Calculated properties

ErPO4 [I4_1/amd, No. 141], missing O atom (v_O) by hybrid DFT (HSE06) (remark: further charges may be stable; 4f levels left out) => (0/2+) defect level above the top of the valence band 2.93 eV, (0/2+) defect level below the bottom of the conduction band 5.15 eV, (2−/0) defect level above the top of the valence band 6.91 eV, (2−/0) defect level below the bottom of the conduction band 1.18 eV